monoclinic Ag<sub>2</sub>In<sub>6</sub>Sn [Cm, No. 8]; DFT (PBEsol); density of states within about 0.4 eV of the Fermi level: 0.410 states/eV per atom